K$_{3}$NbS$_{4}$ in I$\bar{4}$3m, #217, lattice fixed to that of Tl$_{3}$NbS$_{4}$ by DD-r²SCANH+SOC => calculated electronic band gap 4.1 eV
Rb$_{3}$AgI$_{4}$ in Cmmm, #65, lattice fixed to that of Rb$_{3}$InI$_{4}$ by DFT-HSE06 => calculated electronic band gap 3.6 eV